DFT results

r2SCAN predicts that NaSc5Ir4Ag2 [P4/mmm] has an average surface energy γ_avg of the Wulff particle of 0.99 J/m², a Wulff area ratio A_{hkl}/A_total for the dominant form of 54 %, a flatness of the Wulff construction of 2.58, an equilibrium crystal shape (ECS) elongation of 1, a degree of sphericity of the equilibrium crystal habit of 0.78 and a formation energy of a 5 nm nanoparticle of -0.624 eV per atom.

r2SCAN predicts that BiRhHo [P-62m, No. 189] (face: (0 0 1)) has an average surface energy γ_avg of the Wulff particle of 0.87 J/m², a Wulff area ratio A_{hkl}/A_total for the dominant form of 77 %, a flatness of the Wulff construction of 1.11, an equilibrium crystal shape (ECS) elongation of 1, a degree of sphericity of the equilibrium crystal habit of 0.93 and a formation energy of a 5 nm nanoparticle of -0.684 eV per atom.